DFT results

[r²SCAN] CdHgMg4S2Te3Se in Cm, 2 + 2 superlattice: heat of formation = -0.99 eV atom⁻¹
[HSE] CsAgCdSe₂ in I4̄m2, No. 119: heat of formation = -0.82 eV atom⁻¹
[HSE] InB₂ in P6/mmm, No. 191: heat of formation = 0.55 eV atom⁻¹
[HSE] KNaPo in P4/nmm, No. 129: heat of formation = -1.00 eV atom⁻¹
[OFR2] HgGeBi₂ in I4̄2d, No. 122 (remark: doubtful: it includes the strain energy of another functional's geometry): heat of formation = 0.20 eV atom⁻¹
[PET-OMAD-S (machine-learned potential)] Sr2Ag2Pd2ZnGe3 in P2, 2 + 2 superlattice: heat of formation = -0.50 eV atom⁻¹
[GGA-PBEsol] Ba₂OTe in P4/nmm, No. 129: heat of formation = -2.27 eV atom⁻¹
[HSE] La2Ni2SnSiN2 in P21/m, 2 + 2 superlattice: heat of formation = -0.91 eV atom⁻¹